Calculated properties

transition-state theory on rev-vdW-DF2//r²SCAN+rVV10 (no better than guessing on published processes) gives the initial uptake of (cyclopentadienyl)tris(dimethylamido)hafnium after the inhibitor butylphosphonic acid (100 Pa; a layer with a one-molecule gap in each cell wherever it stays) on bare Ru(0001) versus amorphous HfO2 with 6.7 OH per nm² (precursor at 10 Pa) (remark: this method missed its lab check on sticking probabilities; first steps on ideal surfaces, not a film's selectivity; one patch of a glass that a learned potential made; this approach missed its lab check on selectivity; uptake on HfO2 is rough; uptake on Ru(0001) is rough) a log10 of the ratio of the uptake rate on Ru(0001) to that on HfO₂ at 150 °C of -29.6 and a log10 of the ratio of the uptake rate on Ru(0001) to that on HfO₂ at 250 °C of -24.0.